DFT results

| compound | symmetry | case | functional | remark | result |
|---|---|---|---|---|---|
| 4H-SiC | P63mc | B on Si's site next to Ga on Si's site, 4H polytype, charge -1, spin 1/2, on the hexagonal site of Si and the hexagonal site of Si, about C1 symmetry | HSE06 hybrid DFT | - | net unpaired spin on all boron atoms combined 0.00 electrons; net unpaired spin on all carbon atoms combined 0.89 electrons; net unpaired spin on all gallium atoms combined 0.07 electrons; net unpaired spin on all silicon atoms combined 0.04 electrons |
| zinc blende boron nitride | - | C replacing N next to C replacing N, charge -1, spin 1/2, about C2v symmetry | r2SCAN on HSE06 geometries | - | net unpaired spin on all boron atoms combined 0.26 electrons; net unpaired spin on all carbon atoms combined 0.48 electrons; net unpaired spin on all nitrogen atoms combined 0.26 electrons |
| GaN (gallium(III) nitride) | - | B replacing Ga next to F replacing N, charge +1, spin 1/2, about C1 symmetry | PBEsol on HSE06 geometries | this charge is never the stable one | net unpaired spin on all boron atoms combined 0.01 electrons; net unpaired spin on all fluorine atoms combined 0.11 electrons; net unpaired spin on all gallium atoms combined 0.48 electrons; net unpaired spin on all nitrogen atoms combined 0.41 electrons |
| alpha-quartz SiO2 | P3221 | B on Si's site next to interstitial Li, charge +1, spin 1/2, about C1 symmetry | PBEsol on HSE06 geometries | - | net unpaired spin on all boron atoms combined 0.00 electrons; net unpaired spin on all lithium atoms combined 0.00 electrons; net unpaired spin on all oxygen atoms combined 1.01 electrons; net unpaired spin on all silicon atoms combined -0.01 electrons |
| zircon-type hafnium orthosilicate | - | B replacing Si next to an O vacancy, charge 0, spin 1/2, about Cs symmetry | HSE06 hybrid DFT | - | net unpaired spin on all boron atoms combined 0.07 electrons; net unpaired spin on all hafnium atoms combined 0.60 electrons; net unpaired spin on all oxygen atoms combined 0.31 electrons; net unpaired spin on all silicon atoms combined 0.01 electrons |